formula & space group & system & method & remark & conductivity ratio σ/σ_bulk assuming equal, constant relaxation times \\
\hline
RuSi & Pm-3m & substrate-free layer, 1.09 nm thick, parallel to the (111) plane, conduction along [1-21] at 300 K, 13 layers of atoms, each face ending in silicon & PBEsol + non-self-consistent spin-orbit coupling on rescaled r2SCAN geometries & not checked against measurements & 0.916 \\